compound  symmetry  case  functional  remark  energy of formation [eV per atom]
carbon dioxide (CO<sub>2</sub>)  P4<sub>2</sub>/mnm  relaxed from P41212  LDA  doubtful: it includes the strain energy of another functional's geometry  -1.41
Ga<sub>2</sub>AlPSe<sub>3</sub>  Cm  -  HSE06  -  -0.73
Nb<sub>2</sub>Co<sub>3</sub>Ir  R-3m  -  PET-OMat-S (machine-learned potential)  -  -0.23
VCu<sub>5</sub>  Cmmm  -  OFR2  doubtful: it includes the strain energy of another functional's geometry  0.13
CdSn<sub>2</sub>Se<sub>3</sub>  Immm  -  SCAN  -  -0.42
BaPbTa<sub>2</sub>Se<sub>6</sub>  P4/mmm  -  PBEsol  -  -0.75
WCu  Pmma  -  PET-OMat-S (machine-learned potential)  -  0.34
vanadium disulfide (VS<sub>2</sub>)  Fmm2  -  RPA@PBEsol  doubtful: it includes the strain energy of another functional's geometry  -1.01
Zn<sub>2</sub>Al<sub>2</sub>SiGeO<sub>8</sub>F<sub>2</sub>  C2  -  MS1  -  -2.44
Co<sub>2</sub>PtNi  P4/mmm  -  SOGGA11  -  -0.12
LaSnAgN  Cmcm  -  OFR2  doubtful: it includes the strain energy of another functional's geometry  -0.30
KSrSb  P6<sub>3</sub>/mmc  -  MACE-MPA-0 (machine-learned potential)  -  -0.78
CaPb<sub>2</sub>Nb<sub>3</sub>O<sub>9</sub>  P-3m1  -  PBEsol  -  -2.36
LiScRhPt  F-43m  -  OFR2  -  -0.78
SrIrIn  Pnma  -  PBEsol  -  -0.33
La<sub>3</sub>Cu  Pnma  -  PBEsol  -  -0.04
Hg<sub>3</sub>Sn<sub>2</sub>S<sub>2</sub>Te<sub>3</sub>  R3m  -  PBEsol  -  -0.16
K2Au2TiTe4  C222  -  PET-MAD-S 1.6 (machine-learned potential)  -  -0.76
BeCdZnSe<sub>3</sub>  Imm2  -  PBEsol+D3(BJ)  -  -0.57
V<sub>6</sub>GaFe  Pm-3  -  PBEsol  -  -0.22
Ta<sub>2</sub>Nb<sub>3</sub>Hg  Cmmm  -  vdW-DF-C09  -  -0.02
Ru<sub>4</sub>FeGa<sub>5</sub>  P4/mmm  -  PET-OMat-S (machine-learned potential)  -  -0.21
La<sub>4</sub>Zn<sub>3</sub>Cu  Pmm2  -  r2SCAN  -  -0.25
Rb2TeAt6  I4/m  -  r2SCAN+rVV10  doubtful: it includes the strain energy of another functional's geometry  -0.98